Calculated properties

Calculations on the Si–O bond-breaking reaction in the etching of SiO2 by aqueous HF2⁻ with NH4⁺, modeled by the Si(OH)2F-OSi(OH)3 cluster (3 additional explicit water molecules, 1 M preassociated etchant, associative pathway) with ωB97M-V/C-PCM//B3LYP-D4 (remark: this method missed its lab check; in ωB97M-V/SMD it lies below a neighboring minimum, so is no barrier from that side) yield a Gibbs energy ΔG at 25 °C of transition state 2 (2 hydrogen transfers) referenced to infinitely separated reactants of 41.9 kJ/mol.
With ωB97M-V/C-PCM//B3LYP-D4, we obtain for the aqueous cleavage of the Ga-O bond of Ga(OH)2(H2O)-OGa(OH)2(H2O) (a cluster model of Ga2O3) by oxalic acid (3 additional explicit water molecules, 1 M etchant, pathway in which the metal first binds the incoming group) (remark: this method missed its lab check; no saddle was found, so a constrained structure stands in for it; includes the metal's uptake of water; the metal may hold too few waters; forms with a further bridge, which can be much lower, were left out) a free energy of the second transition state (formation of the Ga–O bond) relative to the isolated reactants at 25 °C of 5.7 kJ/mol.
Calculations on the aqueous cleavage of the B-O bond of B(OH)2-OB(OH)2 (a cluster model of B2O3) by HF (3 further explicit waters, etchant at 1 mol/L, associative path) with ωB97M-V/C-PCM//B3LYP-D4 (remark: this method missed its lab check; in ωB97M-V/SMD it lies below a neighboring minimum, so is no barrier from that side) yield a free energy of the hydrogen-transfer transition state TS2 with respect to the isolated reactants at 25 °C of 28.6 kJ/mol.
Calculations on the attack of HBr on Sn(CH3)(OH)2-OSn(OH)2CH3 (a cluster representing a tin-oxo resist) that breaks the Sn–O bond in water (reactants plus 3 explicit H2O, preformed etchant complex conc. 1 M, incoming group attaches to the metal first) with LC-ωPBE-D3(BJ)/SMD//B3LYP-D4 (remark: this method missed its lab check; no saddle was found, so a constrained structure stands in for it; includes the metal's uptake of water; the metal may hold too few waters; forms with a further bridge, which can be much lower, were left out) yield a Gibbs energy at 25 °C of the second transition state, where the tin–oxygen bond breaks, referenced to infinitely separated reactants of -14.3 kJ/mol.
Calculations on Si-O acid hydrolysis in SiF3-OPO(OH)2 (cluster model of PSG, etchant: H3O⁺, solvent: water) (3 additional explicit H₂O, etchant at 1 mol L⁻¹, associative reaction path) with r2SCAN-D4/SMD//B3LYP-D4 (remark: this method missed its lab check; in ωB97M-V/SMD it lies below a neighboring minimum, so is no barrier from that side; probably too high, as the hydronium must stay beside the bond) yield a Gibbs energy ΔG at 25 °C of transition state 2 (2 hydrogen transfers) referenced to infinitely separated reactants of -0.2 kJ/mol.
Calculations on H3O⁺-assisted hydrolysis of GeH2(SiH3)–OH (a cluster mimicking SiGe) at the Ge–O bond in water (3 additional explicit H₂O, etchant at 1 mol L⁻¹, associative reaction path) with ωB97M-V/SMD//B3LYP-D4 (remark: this method missed its lab check; no saddle was found, so a constrained structure stands in for it) yield a Gibbs energy at 25 °C of the second transition state, where the germanium–oxygen bond breaks, referenced to infinitely separated reactants of 30.4 kJ/mol.
With r2SCAN-D4/SMD//B3LYP-D4, we obtain for the wet-etch step in which aqueous HF and H3O⁺ together break the Si-O bond of the SiGe oxide model Si(OH)3-OGe(OH)3 (3 additional explicit water molecules, 1 M preassociated etchant, associative pathway) (remark: this method missed its lab check; in ωB97M-V/SMD it lies below a neighboring minimum, so is no barrier from that side) a free energy of the hydrogen-transfer transition state TS2 with respect to the isolated reactants at 25 °C of 19.1 kJ/mol.
Calculations on the aqueous cleavage of the Si-O bond of SiH-O at a corner of the cage Si4O6, whose other corners bear H (a cluster model of hydrogen silsesquioxane) by OH⁻ (3 additional explicit H₂O, etchant at 1 mol L⁻¹, associative reaction path) with ωB97M-V/SMD//B3LYP-D4 (remark: this method missed its lab check; in ωB97M-V/SMD it lies below a neighboring minimum, so is no barrier from that side) yield a Gibbs energy ΔG at 25 °C of transition state 2 (2 hydrogen transfers) referenced to infinitely separated reactants of 26.0 kJ/mol.
With LC-ωPBE-D3(BJ)/SMD//B3LYP-D4, we obtain for the aqueous cleavage of the Si-N bond of Si(NHSiH3)2(OH)-NHSiH3 (a cluster model of silicon nitride) by F⁻ (3 further explicit waters, etchant at 1 mol/L, associative path) (remark: this method missed its lab check; in ωB97M-V/SMD it lies below a neighboring minimum, so is no barrier from that side) a free energy of the hydrogen-transfer transition state TS2 with respect to the isolated reactants at 25 °C of 68.3 kJ/mol and a G(TS3, Si-N breaking + H transfer) − G(separated reactants) at 25 °C of 74.4 kJ/mol.
Calculations on the aqueous cleavage of the Si-N bond of SiF3-NHSiH3 (a cluster model of silicon nitride) by water (helped by NH4⁺) (3 additional explicit H₂O, etchant at 1 mol L⁻¹, associative reaction path) with PBE0-D3(BJ)/SMD//B3LYP-D4 (remark: this method missed its lab check; in ωB97M-V/SMD it lies below a neighboring minimum, so is no barrier from that side) yield a free energy of the hydrogen-transfer transition state TS2 with respect to the isolated reactants at 25 °C of 23.0 kJ/mol and a free energy of the third activated complex (H transfer) relative to the sum of the individual reactant free energies at 25 °C of 16.5 kJ/mol.
Calculations on Si–O scission in Si(OH)2F-OH by HF(aq) (3 additional explicit H₂O, etchant at 1 mol L⁻¹, associative reaction path) with DLPNO-CCSD(T)/CBS//B3LYP-D4 plus ωB97M-V/SMD solvation (remark: this method missed its lab check; in ωB97M-V/SMD it lies below a neighboring minimum, so is no barrier from that side) yield a free energy of the hydrogen-transfer transition state TS2 with respect to the isolated reactants at 25 °C of 25.2 kJ/mol.
Calculations on hydrolytic Si–O cleavage facilitated by aqueous F⁻ in a Si(OH)2F-OSiH3 cluster representing SiO2 (3 additional explicit H₂O, etchant at 1 mol L⁻¹, associative reaction path) with ωB97M-V/SMD//B3LYP-D4 (remark: this method missed its lab check; in ωB97M-V/SMD it lies below a neighboring minimum, so is no barrier from that side; the vibrations don't confirm a saddle) yield a free energy of the hydrogen-transfer transition state TS2 with respect to the isolated reactants at 25 °C of 34.3 kJ/mol.